Computed values

B1 aluminum nitride
functional: HSE06+BSE
refractive index at 589 nm including excitonic effects: 2.383
experiment: AlN (wurtzite, P63mc): refractive index 2.15 (300 K, infrared)

ZnLaPO (R$\bar{3}$m), uniaxial strain ∥ [11$\bar{2}$0]: -1.5%
functional: r²SCAN
minimum optical phonon frequency ω$_{min}$ at the Γ point (imaginary modes negative): 73.31 cm⁻¹